DFT results

RbYS2 [R-3m], -1% biaxial strain in the (0001) plane | DFT-PBE | calculated direct band gap: 2.856 eV